DFT results

* β-Si3N4(0001) with 6.0 NH2 and 6.0 NH per nm², band of the free N-H stretch of hydrogen-bonded NH2 bonded to Si (the higher in wavenumber of 2 such; one mode per cell) at the reacting site after the step N-HfCl(NH2)2* + NH3 → N-Hf(NH2)3* + HCl (earlier: HfCl4 binds at N-H and loses Cl as HCl, then NH3 replaces the grafted group's Cl with NH2, releasing HCl (twice)), 1.5 nm² cell: r²SCAN+rVV10 (remark: such values missed their lab check in r2SCAN+rVV10; the product may have lower forms) harmonic frequency 3559 cm^-1, harmonic wavenumber after deuteration (H → D) 2610 cm^-1
* hydroxylated (-111) face of monoclinic-phase ZrO2 with bridge-bonded OH at an areal density of 4.5 nm⁻², band of the bend of OH bonded to Hf and Zr (mixed with the bend of OH bonded to Zr; the 3rd highest in wavenumber of 3 such; one mode per cell) at the reacting site after the step O-HfCl3* + H2O → O-HfCl2(OH)* + HCl (earlier: HfCl4 binds at O-H and loses Cl as HCl), A_cell = 1.3 nm²: rev-vdW-DF2 (remark: such values missed their lab check in r2SCAN+rVV10; the product may have lower forms) harmonic frequency 633 cm^-1
* hydroxylated (001) face of monoclinic-phase HfO2 with bridge-bonded OH at an areal density of 7.6 nm⁻², band of the antisymmetric Si-C stretch of CH3 bonded to Si (mixed with the rock of CH3 bonded to Si; 2 modes per cell) at the reacting site after the step O-H* + SiMe3(NMe2) → O-SiMe3* + HNMe2, A_cell = 1.1 nm²: rev-vdW-DF2 (remark: such values missed their lab check in r2SCAN+rVV10; the product may have lower forms) intensity-weighted harmonic frequency ΣI_iω_i/ΣI_i 664 cm^-1
* molybdenite (MoS2) (space group P63/mmc), O-on-S substitution, 2H polytype, at the measured lattice, charge 0, C3v symmetry, local vibrational mode: the 2nd highest of 3, 2-fold degenerate: RPBE (remark: may lie within the host's longitudinal optical band) harmonic vibrational frequency 472 cm^-1
* Si(100)-(2×1), with one H on each dimer atom, band of the Si-H stretch of SiH bonded to three Si (the highest in wavenumber of 3 such; one mode per cell) at the reacting site after the step Si-H* + Ir(acac)3 → Si-Ir(acac)2* + Hacac, 1.2 nm² cell: r²SCAN+rVV10 (remark: the product may have lower forms) harmonic frequency 2262 cm^-1, anharmonic wavenumber estimated from a Morse potential 2191 cm^-1, harmonic wavenumber after deuteration (H → D) 1625 cm^-1
* α-cristobalite SiO2(101) with 4.9 single silanols per nm², band of the antisymmetric C-H stretch of CH2 bonded to two C (one mode per cell) at the reacting site before the step O-Ru(EtCp)* + N2H4 → O-Ru(NHNH2)* + EtCpH (earlier: Ru(EtCp)(dmpd) binds at O-H and loses dmpd as Hdmpd; dmpd = 2,4-dimethylpentadienyl), 1.6 nm² cell: rev-vdW-DF2 (remark: such values missed their lab check in r2SCAN+rVV10) harmonic frequency 2951 cm^-1
* gallium nitride (GaN), As–P complex (As_N–P_N), charge 0, C1 symmetry, local vibrational mode: the 3rd highest of 3, mainly a stretch of Ga-P, in a phonon gap: r2SCAN (remark: its lab check passed, but had no case like this) harmonic vibrational frequency 474 cm^-1
* a-InGaZnO4 terminated by OH at an areal density of 6.9 nm⁻², band of the Ga-O stretch of OH bonded to Ga (one mode per cell) at the reacting site before the step O-H* + O-SiH3* → (O)2SiH2* + H2 (earlier: SiH3(NiPr2) binds at O-H and loses NiPr2 as HNiPr2), A_cell = 1.2 nm²: r²SCAN+rVV10 (remark: such values missed their lab check in r2SCAN+rVV10; one small patch, and a learned potential made the glass) harmonic frequency 623 cm^-1
* clean (0001) surface of ruthenium, band of the antisymmetric deformation of CH3 bonded to C (2 modes per cell) at the reacting site before the step Et* → CH2=CH2* + H* (earlier: Et is adsorbed alone), A_cell = 1.0 nm²: PBEsol (remark: such values missed their lab check in r2SCAN+rVV10) intensity-weighted harmonic frequency ΣI_iω_i/ΣI_i 1389 cm^-1
* bare Mo(110), gain peak (mostly the up-and-down vibration of H bonded to three Mo) in the infrared difference spectrum (after less before, reacting groups only, field normal to the surface, 20 cm-1 line width) of the step OH* → O* + H* (earlier: OH is adsorbed alone), 1.1 nm² cell: r²SCAN+rVV10 (remark: such values missed their lab check in r2SCAN+rVV10; the product may have lower forms) harmonic frequency 1188 cm^-1
* wurtzite AlN (space group P63mc), B on Al's site next to a vacancy of N, charge +3, Cs symmetry, local vibrational mode: the highest of 2: HSE06 at r²SCAN's lattice harmonic vibrational frequency 1005 cm^-1
* zinc-blende GaP (space group F-43m), N on P's site next to Zn on Ga's site, charge -1, C3v symmetry, local vibrational mode: the 2nd highest of 2: RPBE at r²SCAN's lattice harmonic frequency calculated in the 64-atom host supercell with one k-point 448 cm^-1